Simulation summary

crystal  space group  case  lab value  method  remark  result
beta-cristobalite SiO2  I-42d  at 5 GPa  SiO2 (amorphous) at ambient pressure: electronic permittivity = 2.13 (293 K, square of refractive index)  DFT-PBEsol  -  orientationally averaged electronic relative permittivity ε$_{r}$,∞ 2.434
Co2 Hg1 Ti1  Fm-3m  on the lattice of TiCo2Sn  -  DFT (r2SCAN)  doubtful  Debye temperature from elastic constants 334.5 K